First-principles data

ErFe4Al8 (I4/mmm, No. 139) / r2SCAN / spectral reflectance R(λ) at 450 nm: 47 % / spectral reflectance R(λ) at 550 nm: 46 % / spectral reflectance R(λ) at 633 nm: 52 % / spectral reflectance R(λ) at 650 nm: 52 %
Ca3Ag2Zn4 (C2/m) / r2SCAN / spectral reflectance R(λ) at 450 nm: 74 % / spectral reflectance R(λ) at 550 nm: 68 % / spectral reflectance R(λ) at 633 nm: 69 % / spectral reflectance R(λ) at 650 nm: 70 %
tetragonal pentavanadium trisilicide / r2SCAN / spectral reflectance R(λ) at 450 nm: 53 % / spectral reflectance R(λ) at 550 nm: 55 % / spectral reflectance R(λ) at 633 nm: 56 % / spectral reflectance R(λ) at 650 nm: 57 %
TaMoNi6 (Pmm2, No. 25) / r2SCAN / spectral reflectance R(λ) at 450 nm: 61 % / spectral reflectance R(λ) at 550 nm: 60 % / spectral reflectance R(λ) at 633 nm: 60 % / spectral reflectance R(λ) at 650 nm: 60 %
La6Co2In (C2/m, No. 12) / r2SCAN / spectral reflectance R(λ) at 450 nm: 58 % / spectral reflectance R(λ) at 550 nm: 59 % / spectral reflectance R(λ) at 633 nm: 60 % / spectral reflectance R(λ) at 650 nm: 59 %
CaLaBiO (P4/nmm) / r2SCAN+rVV10 / spectral reflectance R(λ) at 450 nm: 42 % / spectral reflectance R(λ) at 550 nm: 34 % / spectral reflectance R(λ) at 633 nm: 30 % / spectral reflectance R(λ) at 650 nm: 30 %
Sc4GaCSb (Cmcm, No. 63) / r2SCAN / spectral reflectance R(λ) at 450 nm: 43 % / spectral reflectance R(λ) at 550 nm: 40 % / spectral reflectance R(λ) at 633 nm: 46 % / spectral reflectance R(λ) at 650 nm: 48 %
Y9Mg5Pt4 (P4/mmm, No. 123) / r2SCAN / spectral reflectance R(λ) at 450 nm: 48 % / spectral reflectance R(λ) at 550 nm: 50 % / spectral reflectance R(λ) at 633 nm: 53 % / spectral reflectance R(λ) at 650 nm: 54 %
Mg3Pd4In (I4/mmm, No. 139) / r2SCAN / spectral reflectance R(λ) at 450 nm: 44 % / spectral reflectance R(λ) at 550 nm: 59 % / spectral reflectance R(λ) at 633 nm: 71 % / spectral reflectance R(λ) at 650 nm: 74 %
Mg3Pd2PtGa3 (P-62m, No. 189) / r2SCAN / spectral reflectance R(λ) at 450 nm: 71 % / spectral reflectance R(λ) at 550 nm: 80 % / spectral reflectance R(λ) at 633 nm: 80 % / spectral reflectance R(λ) at 650 nm: 80 %
CaTiIr (P4/nmm, No. 129) / r2SCAN / spectral reflectance R(λ) at 450 nm: 36 % / spectral reflectance R(λ) at 550 nm: 32 % / spectral reflectance R(λ) at 633 nm: 50 % / spectral reflectance R(λ) at 650 nm: 51 %
AgBi2SbTe4 (P2/m, No. 10) / r2SCAN+rVV10 / spectral reflectance R(λ) at 450 nm: 77 % / spectral reflectance R(λ) at 550 nm: 74 % / spectral reflectance R(λ) at 633 nm: 72 % / spectral reflectance R(λ) at 650 nm: 71 %
Hf5Ga2Sb (I4/mcm, No. 140) / r2SCAN / spectral reflectance R(λ) at 450 nm: 41 % / spectral reflectance R(λ) at 550 nm: 45 % / spectral reflectance R(λ) at 633 nm: 47 % / spectral reflectance R(λ) at 650 nm: 47 %
Y3Rh3Ga8 (Immm, No. 71) / r2SCAN / spectral reflectance R(λ) at 450 nm: 52 % / spectral reflectance R(λ) at 550 nm: 51 % / spectral reflectance R(λ) at 633 nm: 53 % / spectral reflectance R(λ) at 650 nm: 53 %
Li2Pt3Sb2 (R3m, No. 160) / r2SCAN / spectral reflectance R(λ) at 450 nm: 40 % / spectral reflectance R(λ) at 550 nm: 50 % / spectral reflectance R(λ) at 633 nm: 65 % / spectral reflectance R(λ) at 650 nm: 65 %
Cr2Rh3 (I4/mmm) / r2SCAN / spectral reflectance R(λ) at 450 nm: 61 % / spectral reflectance R(λ) at 550 nm: 64 % / spectral reflectance R(λ) at 633 nm: 70 % / spectral reflectance R(λ) at 650 nm: 71 %
Hf2InB (R-3m, No. 166) / r2SCAN / spectral reflectance R(λ) at 450 nm: 47 % / spectral reflectance R(λ) at 550 nm: 47 % / spectral reflectance R(λ) at 633 nm: 46 % / spectral reflectance R(λ) at 650 nm: 46 %
Mg6Ag5Au (Cmmm, No. 65) / r2SCAN / spectral reflectance R(λ) at 450 nm: 83 % / spectral reflectance R(λ) at 550 nm: 80 % / spectral reflectance R(λ) at 633 nm: 72 % / spectral reflectance R(λ) at 650 nm: 71 %
ordered Zr0.5Ti0.5Ga (P4/mmm, No. 123) / r2SCAN / spectral reflectance R(λ) at 450 nm: 47 % / spectral reflectance R(λ) at 550 nm: 46 % / spectral reflectance R(λ) at 633 nm: 50 % / spectral reflectance R(λ) at 650 nm: 51 %
Sc2Ni (Pnma, No. 62) / r2SCAN / spectral reflectance R(λ) at 450 nm: 45 % / spectral reflectance R(λ) at 550 nm: 49 % / spectral reflectance R(λ) at 633 nm: 51 % / spectral reflectance R(λ) at 650 nm: 51 %
Ir2Zn5Ga (Immm, No. 71) / r2SCAN / spectral reflectance R(λ) at 450 nm: 43 % / spectral reflectance R(λ) at 550 nm: 49 % / spectral reflectance R(λ) at 633 nm: 52 % / spectral reflectance R(λ) at 650 nm: 53 %
CaHfNi2Al4 (Amm2, No. 38) / r2SCAN / spectral reflectance R(λ) at 450 nm: 52 % / spectral reflectance R(λ) at 550 nm: 55 % / spectral reflectance R(λ) at 633 nm: 54 % / spectral reflectance R(λ) at 650 nm: 53 %
Pa2H2SeS (P-3m1, No. 164) / r2SCAN / spectral reflectance R(λ) at 450 nm: 23 % / spectral reflectance R(λ) at 550 nm: 28 % / spectral reflectance R(λ) at 633 nm: 36 % / spectral reflectance R(λ) at 650 nm: 40 %
FeB-type YNi (Pnma) / r2SCAN / spectral reflectance R(λ) at 450 nm: 58 % / spectral reflectance R(λ) at 550 nm: 59 % / spectral reflectance R(λ) at 633 nm: 59 % / spectral reflectance R(λ) at 650 nm: 59 %